DFT results

amorphous SiO2 with 4.1 OH per nm², H2O adsorbed on a full inhibitor layer of (dimethylamino)trimethylsilane (bound by SiMe3(NMe2) + H* → SiC3H9* + C2H7N; 2.8 per nm²), 1.45 nm² cell
functional: transition-state theory on optB88-vdW//r2SCAN+rVV10
remark: r2SCAN+rVV10 missed its lab check on layers' densities and losses; one patch of a glass that a learned potential made; the slab has a lower form
Arrhenius parameter Ea of molecular desorption at 250 °C: 0.46 eV
base-10 logarithm of the rate constant for desorption of the intact molecule in s⁻¹ at 150 °C: 9.8
base-10 logarithm of the rate constant for desorption of the intact molecule in s⁻¹ at 250 °C: 10.9
base-10 logarithm of the rate constant for desorption of the intact molecule in s⁻¹ at 350 °C: 11.6
base-10 logarithm of the rate constant for desorption of the intact molecule in s⁻¹ at 450 °C: 12.1

clean TiN (100) facet, hexafluoroacetylacetone (enol) adsorbed, 1.16 nm² cell
functional: transition-state theory on r2SCAN+rVV10
remark: not checked against measurements
Arrhenius parameter Ea of molecular desorption at 250 °C: 3.29 eV
log10(A_des / s⁻¹) for molecular desorption at 250 °C: 19.3
base-10 logarithm of the rate constant for desorption of the intact molecule in s⁻¹ at 150 °C: -19.8
base-10 logarithm of the rate constant for desorption of the intact molecule in s⁻¹ at 250 °C: -12.3
base-10 logarithm of the rate constant for desorption of the intact molecule in s⁻¹ at 350 °C: -7.3
base-10 logarithm of the rate constant for desorption of the intact molecule in s⁻¹ at 450 °C: -3.6

bare W(110), bis(cyclopentadienyl)dimethylhafnium adsorbed on a full inhibitor layer of acetylacetone (enol) (bound by Hacac → C5H7O2* + ½ H2; 2.7 per nm²), less one molecule per cell,, 1.48 nm² cell
functional: transition-state theory on optB88-vdW//r2SCAN+rVV10
remark: not checked against measurements; with estimated vibrations
Arrhenius parameter Ea of molecular desorption at 250 °C: 1.71 eV
base-10 logarithm of the rate constant for desorption of the intact molecule in s⁻¹ at 150 °C: 0.0
base-10 logarithm of the rate constant for desorption of the intact molecule in s⁻¹ at 250 °C: 3.9
base-10 logarithm of the rate constant for desorption of the intact molecule in s⁻¹ at 350 °C: 6.5

OH-terminated amorphous Al₂O₃ (7.2 OH nm⁻²), butanal adsorbed, 1.11 nm² cell
functional: transition-state theory on ωB97M-V//r2SCAN+rVV10
remark: not checked against measurements; includes a surface proton's move; one patch of a glass that a learned potential made; the slab has a lower form
Arrhenius parameter Ea of molecular desorption at 250 °C: 1.08 eV
base-10 logarithm of the rate constant for desorption of the intact molecule in s⁻¹ at 150 °C: 5.0
base-10 logarithm of the rate constant for desorption of the intact molecule in s⁻¹ at 250 °C: 7.5
base-10 logarithm of the rate constant for desorption of the intact molecule in s⁻¹ at 350 °C: 9.2
base-10 logarithm of the rate constant for desorption of the intact molecule in s⁻¹ at 450 °C: 10.4

OH-terminated amorphous TiO₂ (4.1 OH nm⁻²), MoCl5 adsorbed on a full inhibitor layer of bis(dimethylamino)dimethylsilane (bound by SiMe2(NMe2)2 + H* → SiC4H12N* + C2H7N; 2.0 per nm²), less one molecule per cell,, 1.46 nm² cell
functional: transition-state theory on rev-vdW-DF2//r2SCAN+rVV10
remark: not checked against measurements; one patch of a glass that a learned potential made; with estimated vibrations
Arrhenius parameter Ea of molecular desorption at 400 °C: 1.26 eV
base-10 logarithm of the rate constant for desorption of the intact molecule in s⁻¹ at 250 °C: 5.6
base-10 logarithm of the rate constant for desorption of the intact molecule in s⁻¹ at 400 °C: 8.3
base-10 logarithm of the rate constant for desorption of the intact molecule in s⁻¹ at 550 °C: 10.0

bare Ru(0001), Hf(NO3)4 adsorbed on a full inhibitor layer of acetic acid (bound by AcOH → C2H3O2* + ½ H2; 7.6 per nm²), less one molecule per cell,, 1.57 nm² cell
functional: transition-state theory on rev-vdW-DF2//r2SCAN+rVV10
remark: not checked against measurements; the adsorbed precursor has a lower state, perhaps behind a barrier; the adsorbed precursor is ionized, so this holds only at about one per cell; with estimated vibrations
Arrhenius parameter Ea of molecular desorption at 250 °C: 0.68 eV
base-10 logarithm of the rate constant for desorption of the intact molecule in s⁻¹ at 150 °C: 9.5
base-10 logarithm of the rate constant for desorption of the intact molecule in s⁻¹ at 250 °C: 11.1
base-10 logarithm of the rate constant for desorption of the intact molecule in s⁻¹ at 350 °C: 12.1

a-Si₃N₄ surface bearing 4.3 NH₂ groups and 4.3 NH groups per nm², (cyclopentadienyl)tris(dimethylamido)hafnium adsorbed on a full inhibitor layer of methanesulfonic acid (bound by MeSO3H + NH2* → CH3SO3* + NH3; 3.4 per nm²), 1.16 nm² cell
functional: transition-state theory on ωB97M-V//r2SCAN+rVV10
remark: not checked against measurements; one patch of a glass that a learned potential made; the slab has a lower form; with estimated vibrations
Arrhenius parameter Ea of molecular desorption at 250 °C: 0.81 eV
base-10 logarithm of the rate constant for desorption of the intact molecule in s⁻¹ at 150 °C: 9.5
base-10 logarithm of the rate constant for desorption of the intact molecule in s⁻¹ at 250 °C: 11.3
base-10 logarithm of the rate constant for desorption of the intact molecule in s⁻¹ at 350 °C: 12.6

AlN(0001) with θ(NH₂) = 0.75 and θ(NH₃) = 0.25 per top-layer Al atom, butanethiol adsorbed, 1.00 nm² cell
functional: transition-state theory on r2SCAN+rVV10
remark: not checked against measurements; the polar slab has an unscreened field
Arrhenius parameter Ea of molecular desorption at 250 °C: 0.44 eV
log10(A_des / s⁻¹) for molecular desorption at 250 °C: 17.1
base-10 logarithm of the rate constant for desorption of the intact molecule in s⁻¹ at 150 °C: 11.8
base-10 logarithm of the rate constant for desorption of the intact molecule in s⁻¹ at 250 °C: 12.8

bare molybdenum(110), HfI4 adsorbed, 1.12 nm² cell
functional: transition-state theory on rev-vdW-DF2//r2SCAN+rVV10
remark: this method missed its lab check on desorption
Arrhenius parameter Ea of molecular desorption at 250 °C: 5.10 eV
base-10 logarithm of the rate constant for desorption of the intact molecule in s⁻¹ at 150 °C: -43.2
base-10 logarithm of the rate constant for desorption of the intact molecule in s⁻¹ at 250 °C: -31.5
base-10 logarithm of the rate constant for desorption of the intact molecule in s⁻¹ at 350 °C: -23.6
base-10 logarithm of the rate constant for desorption of the intact molecule in s⁻¹ at 450 °C: -18.0

bare cobalt(0001), bis(ethylcyclopentadienyl)ruthenium adsorbed on a full inhibitor layer of (dimethylamino)trimethylsilane (bound by SiMe3(NMe2) → SiC5H14N* + ½ H2; 2.0 per nm²), 1.47 nm² cell
functional: transition-state theory on optB88-vdW//r2SCAN+rVV10
remark: not checked against measurements; with estimated vibrations
Arrhenius parameter Ea of molecular desorption at 250 °C: 0.99 eV
base-10 logarithm of the rate constant for desorption of the intact molecule in s⁻¹ at 150 °C: 6.4
base-10 logarithm of the rate constant for desorption of the intact molecule in s⁻¹ at 250 °C: 8.7
base-10 logarithm of the rate constant for desorption of the intact molecule in s⁻¹ at 350 °C: 10.2

bare Cu(100), MoF6 adsorbed, 1.01 nm² cell
functional: transition-state theory on rev-vdW-DF2//r2SCAN+rVV10
remark: this method missed its lab check on desorption
Arrhenius parameter Ea of molecular desorption at 250 °C: 1.04 eV
base-10 logarithm of the rate constant for desorption of the intact molecule in s⁻¹ at 150 °C: 2.8
base-10 logarithm of the rate constant for desorption of the intact molecule in s⁻¹ at 250 °C: 5.2
base-10 logarithm of the rate constant for desorption of the intact molecule in s⁻¹ at 350 °C: 6.8
base-10 logarithm of the rate constant for desorption of the intact molecule in s⁻¹ at 450 °C: 7.9

amorphous HfO2 with 6.7 OH per nm², HfI4 adsorbed on a full inhibitor layer of ethanol (bound by EtOH + OH* → C2H5O* + H2O; 5.9 per nm²), 1.19 nm² cell
functional: transition-state theory on ωB97M-V//r2SCAN+rVV10
remark: not checked against measurements; one patch of a glass that a learned potential made; with estimated vibrations
Arrhenius parameter Ea of molecular desorption at 250 °C: 0.76 eV
base-10 logarithm of the rate constant for desorption of the intact molecule in s⁻¹ at 150 °C: 8.7
base-10 logarithm of the rate constant for desorption of the intact molecule in s⁻¹ at 250 °C: 10.5
base-10 logarithm of the rate constant for desorption of the intact molecule in s⁻¹ at 350 °C: 11.6

model native oxide of Cu: Cu₂O(100), bridging OH coverage 5.6 per nm², tetrakis(dimethylamido)zirconium adsorbed, 1.43 nm² cell
functional: transition-state theory on rev-vdW-DF2//r2SCAN+rVV10
remark: not checked against measurements; includes a rearrangement of the surface
Arrhenius parameter Ea of molecular desorption at 250 °C: 1.06 eV
base-10 logarithm of the rate constant for desorption of the intact molecule in s⁻¹ at 150 °C: 10.6
base-10 logarithm of the rate constant for desorption of the intact molecule in s⁻¹ at 250 °C: 13.0

MoCl₅-treated amorphous Ta₂O₅ (4.7 OH/nm², bearing MoCl₄* and Cl*, with one O transferred from the surface to Mo in the optimized geometry), H2 adsorbed, 1.27 nm² cell
functional: transition-state theory on r2SCAN+rVV10
remark: not checked against measurements; one patch of a glass that a learned potential made; the precursor's own reaction is doubtful; the reference surface relaxed to a lower form; the slab has a lower form
Arrhenius parameter Ea of molecular desorption at 250 °C: 0.01 eV
log10(A_des / s⁻¹) for molecular desorption at 250 °C: 12.6
base-10 logarithm of the rate constant for desorption of the intact molecule in s⁻¹ at 150 °C: 12.5
base-10 logarithm of the rate constant for desorption of the intact molecule in s⁻¹ at 250 °C: 12.5
base-10 logarithm of the rate constant for desorption of the intact molecule in s⁻¹ at 350 °C: 12.5
base-10 logarithm of the rate constant for desorption of the intact molecule in s⁻¹ at 450 °C: 12.5

bare (100)-oriented Ge surface reconstructed into a p(2×2) pattern of tilted dimers, SiCl4 adsorbed, 1.28 nm² cell
functional: transition-state theory on optB88-vdW//r2SCAN+rVV10
remark: not checked against measurements
Arrhenius parameter Ea of molecular desorption at 250 °C: 0.41 eV
base-10 logarithm of the rate constant for desorption of the intact molecule in s⁻¹ at 150 °C: 10.6
base-10 logarithm of the rate constant for desorption of the intact molecule in s⁻¹ at 250 °C: 11.6
base-10 logarithm of the rate constant for desorption of the intact molecule in s⁻¹ at 350 °C: 12.2
base-10 logarithm of the rate constant for desorption of the intact molecule in s⁻¹ at 450 °C: 12.7

bare C54-TiSi2(001), MoO2Cl2 adsorbed on a full inhibitor layer of acetic acid (bound by AcOH → C2H3O2* + H*; 3.2 per nm²), 1.57 nm² cell
functional: transition-state theory on rev-vdW-DF2//r2SCAN+rVV10
remark: not checked against measurements; the slab has a lower form; with estimated vibrations
Arrhenius parameter Ea of molecular desorption at 400 °C: 1.65 eV
base-10 logarithm of the rate constant for desorption of the intact molecule in s⁻¹ at 250 °C: 3.3
base-10 logarithm of the rate constant for desorption of the intact molecule in s⁻¹ at 400 °C: 6.9
base-10 logarithm of the rate constant for desorption of the intact molecule in s⁻¹ at 550 °C: 9.1